According to r2SCAN+rVV10 with HSE06 band edges, Ca3WO6(10-1) deposited on Ca3PN(110) has a ΔEv (Ca3WO6 relative to Ca3PN) of -3.97 eV and a ΔEc (Ca3WO6 relative to Ca3PN) of -0.97 eV. According to r2SCAN+rVV10 with HSE06 band edges, I-42m Cu2HgSiTe4(001) on I4/m Ga2Te5(121) has a ΔEv (Cu2HgSiTe4 relative to Ga2Te5) of 1.03 eV and a ΔEc (Cu2HgSiTe4 relative to Ga2Te5) of 0.23 eV. According to r2SCAN+rVV10 with HSE06 band edges, AgGaTe2(110) deposited on ZnSnSb2(110) (remark: not checked against measurements) has a ΔEv (AgGaTe2 relative to ZnSnSb2) of -0.52 eV and a ΔEc (AgGaTe2 relative to ZnSnSb2) of 0.17 eV. At the r2SCAN+rVV10 with HSE06 band edges level, F-43m GaP(100) on F-43m CuCl(100), fit 2 (remark: not checked against measurements) shows a ΔEv (GaP relative to CuCl) of -0.22 eV and a ΔEc (GaP relative to CuCl) of -0.37 eV. At the r2SCAN+rVV10 with HSE06 band edges level, Ta3N5(110) deposited on Bi2GeO5(100) shows a ΔEv (Ta3N5 relative to Bi2GeO5) of 1.55 eV. According to r2SCAN+rVV10 with HSE06 band edges, Na2PtO2(001) deposited on Ca2Si(100) has a ΔEv (Na2PtO2 relative to Ca2Si) of -2.48 eV and a ΔEc (Na2PtO2 relative to Ca2Si) of 0.03 eV. At the r2SCAN+rVV10 with HSE06 band edges level, MgSc2S4(110) deposited on BP(110) shows a ΔEv (MgSc2S4 relative to BP) of -0.85 eV and a ΔEc (MgSc2S4 relative to BP) of -0.20 eV. According to r2SCAN+rVV10 with HSE06 band edges, Ba3P2O8(0001) deposited on AlGaAs2(100) [zincblende (110)] has a ΔEv (Ba3P2O8 relative to AlGaAs2) of -0.47 eV and a ΔEc (Ba3P2O8 relative to AlGaAs2) of 4.84 eV. At the r2SCAN+rVV10 with HSE06 band edges level, BaZrN2(001) deposited on InGaO3(11-20) shows a ΔEv (BaZrN2 relative to InGaO3) of 1.07 eV and a ΔEc (BaZrN2 relative to InGaO3) of -0.25 eV. At the r2SCAN+rVV10 with HSE06 band edges level, InSb(110) deposited on Ba3V2O8(01-12) shows a ΔEv (InSb relative to Ba3V2O8) of 3.49 eV and a ΔEc (InSb relative to Ba3V2O8) of -1.76 eV. According to r2SCAN+rVV10 with HSE06 band edges, SrMg2N2(0001) deposited on KHgF3(100) has a ΔEv (SrMg2N2 relative to KHgF3) of 1.42 eV and a ΔEc (SrMg2N2 relative to KHgF3) of 2.20 eV. At the r2SCAN+rVV10 with HSE06 band edges level, LaOCl(001) deposited on Cu2O(110) shows a ΔEv (LaOCl relative to Cu2O) of -3.89 eV and a ΔEc (LaOCl relative to Cu2O) of -0.24 eV. At the HSE level, ZnGeAs2(100) deposited on BeTe(100), fit 2 (remark: not checked against measurements) shows a ΔEv (ZnGeAs2 relative to BeTe) of -0.05 eV and a ΔEc (ZnGeAs2 relative to BeTe) of -1.38 eV. According to r2SCAN+rVV10 with HSE06 band edges, Ba2PCl(0001) deposited on InTaO4(010) has a ΔEv (Ba2PCl relative to InTaO4) of 3.54 eV and a ΔEc (Ba2PCl relative to InTaO4) of 0.00 eV. According to r2SCAN+rVV10 with dielectric-dependent hybrid r2SCAN band edges, AlP(110) deposited on CuAlSe2(110), fit 2 (remark: this method missed its lab check) has a ΔEv (AlP relative to CuAlSe2) of -0.38 eV and a ΔEc (AlP relative to CuAlSe2) of -0.39 eV. According to r2SCAN+rVV10 with HSE06 band edges, InI(010) deposited on ZnAl2Se4(100) has a ΔEv (InI relative to ZnAl2Se4) of 2.69 eV and a ΔEc (InI relative to ZnAl2Se4) of 0.88 eV.